Computed values

We ran HSE06 on r2SCAN geometries on an O atom (bonded to 2 In and 1 Ga; 3.62 Å from the defect) at interstitial H (charge +1; as a hydroxyl; nearest metals Ga at 2.5 Å, In at 2.5 Å, Ga at 2.8 Å, Zn at 2.9 Å and In at 2.9 Å) in amorphous InGaZnO_x (In/Ga/Zn molar ratio 2/1/3) (remark: such values missed their lab check; a learned potential made the glass) and found that its quadrupole coupling C_Q of ¹⁷O is 5.82 MHz.
When an O atom (bonded to 1 Ga and 2 Zn; 3.37 Å from the defect) at an O vacancy holding two H (charge +2; as one H on metal and a hydroxyl; the missing O was bonded to 2 Ga and 1 Zn; nearest metals Ga at 1.7 Å, Zn at 2.0 Å, Ga at 2.9 Å, Zn at 3.0 Å and Ga at 3.3 Å) in a-Ga-Zn-O (cation ratio Ga:Zn = 1:5) is calculated with LAK on r2SCAN geometries (remark: such values missed their lab check; a learned potential made the glass), the quadrupole coupling C_Q of ¹⁷O is -4.39 MHz.
When an O atom (bonded to 2 Ga and 1 Zn; 1.59 Å from the defect) at interstitial H (charge -1; as a hydroxyl; nearest metals Ga at 2.4 Å, Zn at 2.5 Å, Zn at 2.5 Å, Ga at 2.8 Å and Ga at 3.0 Å) in a-Ga-Zn-O (cation ratio Ga:Zn = 1:1) is calculated with LAK on r2SCAN geometries (remark: such values missed their lab check; a learned potential made the glass; metals trap two of the electrons), the quadrupole coupling C_Q of ¹⁷O is 3.28 MHz.
We ran r²SCAN on an O atom (bonded to 1 In and 2 Ga; 2.77 Å from the defect) at interstitial H (charge +1; as a hydroxyl; nearest metals Ga at 2.5 Å, In at 2.6 Å, Ga at 2.6 Å, Ga at 2.7 Å and In at 2.8 Å) in amorphous In-Ga oxide (In:Ga = 1:5) (remark: such values missed their lab check; a learned potential made the glass) and found that its quadrupole coupling C_Q of ¹⁷O is 5.09 MHz and its field-gradient asymmetry η is 0.21.
We ran HSE06 on r2SCAN geometries on an O atom (bonded to 1 In and 2 Ga; 3.83 Å from the defect) at an O vacancy (charge +2; the missing O was bonded to 1 In and 2 Ga; nearest metals Ga at 1.7 Å, Ga at 2.0 Å, In at 2.5 Å, Ga at 3.0 Å and Ga at 3.0 Å) in a-In-Ga-O (cation ratio In:Ga = 1:2) (remark: such values missed their lab check; a learned potential made the glass) and found that its quadrupole coupling C_Q of ¹⁷O is 5.08 MHz.
We ran r²SCAN on an O atom (bonded to 3 Ga at 1.85 to 2.08 Å) in a-Ga-Zn-O (cation ratio Ga:Zn = 5:1) (defect-free, quenched sample 4) (remark: such values missed their lab check; a learned potential made the glass; the sign means little, as η is near 1) and found that its quadrupole coupling C_Q of ¹⁷O is 4.43 MHz and its field-gradient asymmetry η is 0.91.
We ran HSE06 on r2SCAN geometries on an O atom (bonded to 4 Zn; 3.72 Å from the defect) at an O vacancy holding one H (charge +1; as H on metal; the missing O was bonded to 2 Ga and 1 Zn; nearest metals Ga at 1.8 Å, Ga at 1.8 Å, Zn at 2.6 Å, Zn at 3.2 Å and Ga at 3.4 Å) in amorphous InGaZnO_x (In/Ga/Zn molar ratio 1/3/6) (remark: such values missed their lab check; a learned potential made the glass) and found that its quadrupole coupling C_Q of ¹⁷O is 1.31 MHz.
We ran r²SCAN on an O atom (bonded to 2 Ga at 1.76 to 1.83 Å) in amorphous Ga2O3 (defect-free, quenched sample 5) (remark: such values missed their lab check; a learned potential made the glass) and found that its quadrupole coupling C_Q of ¹⁷O is 5.75 MHz and its field-gradient asymmetry η is 0.80.
When an O atom (bonded to 1 In, 1 Ga and 1 Zn; 3.12 Å from the defect) at interstitial H (charge -1; as H on metal; nearest metals Ga at 1.6 Å, Ga at 2.7 Å, Zn at 2.7 Å, Zn at 3.0 Å and Zn at 3.3 Å) in amorphous InGaZnO_x (In/Ga/Zn molar ratio 1/2/1) is calculated with r²SCAN (remark: such values missed their lab check; a learned potential made the glass; usually not the lowest form at this charge), the quadrupole coupling C_Q of ¹⁷O is 4.93 MHz and the field-gradient asymmetry η is 0.49.
We ran LAK on r2SCAN geometries on an O atom (bonded to 3 In and 1 Ga; 2.65 Å from the defect) at interstitial H (charge -1; as H on metal; nearest metals Ga at 1.6 Å, Ga at 2.9 Å, In at 3.0 Å, Zn at 3.5 Å and Ga at 3.5 Å) in amorphous InGaZnO_x (In/Ga/Zn molar ratio 3/2/1) (remark: such values missed their lab check; a learned potential made the glass; usually not the lowest form at this charge) and found that its quadrupole coupling C_Q of ¹⁷O is 1.51 MHz.
When an O atom (bonded to 3 In; 2.92 Å from the defect) at an O vacancy with one H 2.6 Å away (charge -1; as H on metal; the missing O was bonded to 2 In and 1 Ga; the metals nearest to the vacant site are In at 1.4 Å, In at 1.9 Å, Ga at 2.2 Å, In at 3.4 Å and In at 3.4 Å) in amorphous In-Ga oxide (In:Ga = 2:1) is calculated with r²SCAN (remark: such values missed their lab check; a learned potential made the glass; metals trap two of the electrons, and in HSE06 such forms are almost never as stable as charge +1), the quadrupole coupling C_Q of ¹⁷O is 2.93 MHz and the field-gradient asymmetry η is 0.42.
When an O atom (bonded to 4 Ga at 1.85 to 2.25 Å) in amorphous Ga-Zn oxide (Ga:Zn = 2:1) (defect-free, quenched sample 4) is calculated with r²SCAN (remark: such values missed their lab check; a learned potential made the glass; the sign means little, as η is near 1), the quadrupole coupling C_Q of ¹⁷O is -2.39 MHz and the field-gradient asymmetry η is 0.97.
We ran HSE06 on r2SCAN geometries on an O atom (bonded to 4 In; 3.98 Å from the defect) at an O vacancy (charge 0; the missing O was bonded to 1 In and 3 Zn; nearest metals In at 1.9 Å, Zn at 2.0 Å, Zn at 2.3 Å, Zn at 2.4 Å and In at 2.9 Å) in a-In-Zn-O (cation ratio In:Zn = 1:1) (remark: such values missed their lab check; a learned potential made the glass; it may ionize in a larger cell) and found that its quadrupole coupling C_Q of ¹⁷O is 2.57 MHz.
We ran r²SCAN on an O atom (bonded to 2 In and 2 Zn; 2.88 Å from the defect) at interstitial H (charge -1; as H on metal; nearest metals Zn at 1.7 Å, Zn at 1.8 Å, In at 2.9 Å, Zn at 3.0 Å and Zn at 3.2 Å) in a-In-Zn-O (cation ratio In:Zn = 1:2) (remark: such values missed their lab check; a learned potential made the glass; usually not the lowest form at this charge) and found that its quadrupole coupling C_Q of ¹⁷O is 2.64 MHz and its field-gradient asymmetry η is 0.48.
When an O atom (bonded to 3 In and 1 Zn; 3.61 Å from the defect) at interstitial H (charge -1; as a hydroxyl; nearest metals In at 2.6 Å, In at 2.6 Å, In at 2.8 Å, In at 2.9 Å and Zn at 2.9 Å) in amorphous In-Ga-Zn oxide (In:Ga:Zn = 10:1:1) is calculated with LAK on r2SCAN geometries (remark: such values missed their lab check; a learned potential made the glass; metals trap two of the electrons, and in HSE06 such forms are almost never as stable as charge +1; includes a lasting rearrangement of the glass; the sign means little, as η is near 1), the quadrupole coupling C_Q of ¹⁷O is 1.60 MHz.
When an O atom (bonded to 4 In at 2.12 to 2.26 Å) in a-In-Zn-O (cation ratio In:Zn = 2:1) (defect-free, quenched sample 7) is calculated with r²SCAN (remark: such values missed their lab check; a learned potential made the glass), the quadrupole coupling C_Q of ¹⁷O is -0.74 MHz and the field-gradient asymmetry η is 0.71.